First-principles data

tetragonal RhFe₄Ti₅ (space group P4/mmm, #123); r2SCAN+rVV10 (remark: doubtful); ΔEf: -0.37 eV per atom
tetragonal Pt₃Hf₂Ca (space group P4/mmm, #123); DFT-PBEsol; ΔEf: -1.00 eV per atom
orthorhombic Al₃Co₃MoTa (space group Pmm2, #25); MACE-MPA-0 (machine-learned potential); ΔEf: -0.19 eV per atom
tetragonal Al₅Ni₂Hf (space group I4/mmm, #139); DFT-PBEsol; ΔEf: -0.57 eV per atom
orthorhombic Cr₂Nb₂WN₅ (space group Imm2, #44); DFT-PBEsol; ΔEf: -0.72 eV per atom
monoclinic AlSc₄SiNO₈ (space group P2₁/c, #14); DFT-HSE06; ΔEf: -3.24 eV per atom
monoclinic Bi₄MgSrO₈ (space group Cm, #8); rev-vdW-DF2; ΔEf: -1.76 eV per atom
tetragonal Al₂NiTi (space group P4/mmm, #123); DFT-r2SCAN; ΔEf: -0.59 eV per atom
In3PAs2 (space group Imm2); DFT-r2SCAN; ΔEf: -0.38 eV per atom
orthorhombic Pt₂W₂NbTa₃ (space group Pmm2, #25); MS-B86bl (remark: doubtful: it includes the strain energy of another functional's geometry); ΔEf: -0.32 eV per atom
tetragonal TaGaCa₂O₆ (space group I4/m, #87); WC (remark: doubtful: it includes the strain energy of another functional's geometry); ΔEf: -2.81 eV per atom
monoclinic Al₃Pt₇ (space group C2/m, #12); MS-B86bl (remark: doubtful: it includes the strain energy of another functional's geometry); ΔEf: -0.83 eV per atom
tetragonal Pd₂Ni₅Mn (space group I4/mmm, #139); PET-OMat-S (machine-learned potential); ΔEf: -0.04 eV per atom
tetragonal RhTa (space group P4/nmm, #129); DFT (LDA) (remark: doubtful: it includes the strain energy of another functional's geometry); ΔEf: -0.38 eV per atom
orthorhombic Au₂TlKI₄ (space group I222, #23); PET-OMAD-S (machine-learned potential); ΔEf: -0.61 eV per atom
tetragonal CuPdNi₂Mn₂ (space group I4/mmm, #139), I4/mmm site ordering, fraction of unlike pairs = 67%; PET-OMat-S (machine-learned potential); ΔEf: -0.06 eV per atom